When CCHCHC(C)C adsorbed on the Ir(211) surface is calculated with RPBE//rev-vdW-DF2 (remark: the same calculation in rev-vdW-DF2 missed its lab check), the formation energy relative to CH4(g) and H2(g) is 8.31 eV.
When O vacancy in the vicinity of the a-InGaZnO4/a-Al2O3 interface (2.5 Å into the amorphous InGaZnO4 from interface 2, at a site bonded to 1 Ga + 2 In + 1 Zn, Fermi level at the VBM of amorphous InGaZnO4, against O2 molecules) is calculated with hybrid DFT (HSE06) (remark: one site in one model; a nearby site is lower; a lower state of another sort isn't counted; not checked against measurements), the E_form(q = +1) is 2.26 eV.
When SiH3SiHSiH3 on tetragonal MoSi2(112) with Si termination is calculated with r2SCAN+rVV10//rev-vdW-DF2 (remark: the same calculation in rev-vdW-DF2 missed its lab check), the formation energy relative to SiH4(g) and H2(g) is -1.09 eV.
We ran hybrid DFT (HSE06) on V_O defect in the interface region of SiO2 on Si(001) (1.5 Å into the amorphous SiO2 from interface 2, at a site bonded to 2 Si, Fermi level at the VBM of Si, against O2 molecules) (remark: one site in one model; not checked against measurements) and found that its E_form(q = 0) is 5.22 eV.
When the Al(iPrAMD)(C2H5) adsorbate on (110)-oriented NiAl with a mixed Al–Ni outermost layer (iPr-amd: N,N'-diisopropylacetamidinate) is calculated with rev-vdW-DF2 (remark: this method missed its lab check), the formation energy ΔE_f with respect to solid aluminum and gaseous CH4, NH3 and H2 is 5.40 eV.
When N on O's site in amorphous In-Ga oxide (In:Ga = 1:5) (at an O site originally bonded to Ga at 1.83 Å, Ga at 1.95 Å, Ga at 1.95 Å, Fermi level at the conduction band minimum, against ½N2 and ½O2) is calculated with DFT (r2SCAN) (remark: a learned potential made the glass; not checked against measurements, and a related check on crystals missed; a single hole may be bound too weakly; one site in one model), the E_form, charge state 0 is 4.50 eV.
We ran r2SCAN+rVV10//rev-vdW-DF2 on Ta(HI)NI3* on the N-terminated ε-TaN(10-11) surface (remark: the same calculation in rev-vdW-DF2 missed its lab check; some starts fell apart, so it may be short-lived) and found that its formation energy ΔE_f with respect to solid tantalum and gaseous HI, NH3 and H2 is -7.34 eV.
We ran hybrid DFT (HSE06) on the N dopant at the O site of amorphous In-Zn-O with cation ratio In:Zn = 1:3 (at an O site originally bonded to Zn at 1.93 Å, Zn at 2.02 Å, Zn at 2.03 Å, In at 2.11 Å, Fermi level at the conduction band minimum, against ½N2 and ½O2) (remark: a learned potential made the glass; not checked against measurements, and a related check on crystals missed; one site in one model) and found that its E_form, charge state +1 is 5.00 eV and its E_form, charge state -1 is 3.66 eV.